Simulation summary

beta-Si3N4, mercury substitutional on silicon, charge -3, spin 1/2, about Cs symmetry by PBEsol on HSE06 geometries (remark: this charge is never the stable one) => total spin population on the Hg atoms 0.41 electrons, total spin population on the N atoms 0.52 electrons, total spin population on the Si atoms 0.07 electrons